Calculated properties

Formula	Space group	Theory	Electron band mass [mₑ]
As1 Ru1 Sb1	Pmn2₁, #31	HSE12	0.56